First-principles data

At the one-shot HSE06 on r²SCAN+rVV10 orbitals and geometries level, the 10-cation-layer free-standing (110) slab of NaCl-type AlN (Fm-3m) (2×2 in-plane cell, uptake of 2 H₂O per face per 46 Å²) (remark: not checked against measurements) shows an energy with respect to bulk wurtzite (P63mc) and gas-phase H₂O at 0 K of 375.6 meV per cation and an energy of the crystal that it was cut from relative to the bulk wurtzite (P63mc) phase of 314.4 meV per cation.